{"formula": "L12 Fe3Ga", "xc": "DFT (LDA)", "magnetization M [μ_B/atom]": 1.7}
{"formula": "layered perovskite Sr2RuO4", "case": "+0.75% shear strain between [100] and [001]", "xc": "DFT-PBE", "magnetization M [μ_B/atom]": 0.0}
{"formula": "CdMnS2", "sg": "Cm", "xc": "DFT (LDA)", "magnetization M [μ_B/atom]": 0.0}
{"formula": "LiNiGaF6", "sg": "P-31c", "xc": "DFT-r2SCAN", "magnetization M [μ_B/atom]": 0.2}
{"formula": "Rb4VSbO5", "sg": "Cm", "xc": "DFT-r2SCAN", "magnetization M [μ_B/atom]": 0.0}
{"formula": "MnZn3SeTe3", "sg": "Amm2", "case": "at 2 GPa", "xc": "DFT (LDA)", "magnetization M [μ_B/atom]": 0.6}
{"formula": "LiMnRhO4", "sg": "Imma", "case": "+1% uniaxial strain along [100]", "xc": "DFT-r2SCAN", "magnetization M [μ_B/atom]": 0.4}
{"formula": "Mn2IrPd", "sg": "P4/mmm", "case": "on the lattice of Mn2CoPd", "xc": "DFT-PBE", "magnetization M [μ_B/atom]": 2.1}
{"formula": "Ba2TiVO6", "sg": "C2/c", "xc": "DFT-r2SCAN", "magnetization M [μ_B/atom]": 0.0}
{"formula": "MgCo3Ge2O8", "sg": "P-3m1", "xc": "DFT-r2SCAN", "magnetization M [μ_B/atom]": 0.0}
{"formula": "NaMnOF3", "sg": "P2_1", "xc": "DFT-r2SCAN", "magnetization M [μ_B/atom]": 0.5}
{"formula": "CrSi", "sg": "P6_3/mmc", "xc": "AM05", "magnetization M [μ_B/atom]": 0.8}